{"formula": "β-Si₃N₄(0001) slab terminated by 6.0 NH₂ and 6.0 NH per square nanometer of surface", "case": "surface N atom (bonded to 2 H and Si, and to Hf of the adsorbate; donating an H bond to N; 0.1 Å above the adsorbate-free surface's top heavy atom) beside intact adsorbed Hf(OiPr)4, θ = 0.67 nm⁻²", "xc": "HSE06 ΔSCF on r²SCAN+rVV10 geometries", "remark": "its lab check passed, but had no case like this", "core-level N 1s binding energy (from the vacuum level of the adsorbate-free surface, calibrated to one measured line) [eV]": 402.53, "core-level N 1s binding-energy shift (relative to the substrate's own line) [eV]": 2.09}